Simulation summary

Sc3SiSe(1 0 0) surface (P21/m), 14.9 Å film
functional: HSE12
remark: doubtful: it includes the strain energy of another functional's geometry
surface energy: 0.79 J/m2